Crystal, Space group, Case, Method, Remark, Isotropic ⁶⁹Ga hyperfine coupling a [MHz], Axial ⁶⁹Ga hyperfine coupling b (A∥ = a + 2b) [MHz]
wurtzite GaN, P63mc, "Mo on Ga's site, charge +2, spin 1/2, about Cs symmetry, nucleus: Ga with 4 N at 1.92 to 2.01 Å, 3.26 Å from the atom with the most spin, mean of 2 alike", DD-PBE0 on HSE06 geometries, the isotropic part lacks core polarization, 70.2, 5.12
beta-Ga2O3, C2/m, "Ti–Ge defect pair (Ti_Ga–Ge_Ga), charge +1, spin 1/2, on the Ga site with 4 O at a mean 1.84 Å and the Ga site with 6 O at a mean 2.00 Å, about C1 symmetry, nucleus: Ga with 4 O at 1.83 to 1.87 Å, 3.43 Å from the atom with the most spin", DD-PBE0 on HSE06 geometries, "rough, as it's sensitive to the k-mesh; the isotropic part lacks core polarization", 11.4, 0.66